iron aluminum boride (FeAl2B6) (R-3m), aluminum-site germanium, 25% Ge doping / revTPSS / density of states within about 0.4 eV of the Fermi energy 0.224 states/eV per atom / near-EF spin polarization 21.64 % / net μ_spin per cell 3.033 μB / largest atomic spin magnetic moment 1.834 μB
C54 titanium disilicide, neutral nitrogen interstitial, -3% biaxial strain in the (010) plane, 36-atom supercell / LDA / density of states within about 0.4 eV of the Fermi energy 0.338 states/eV per atom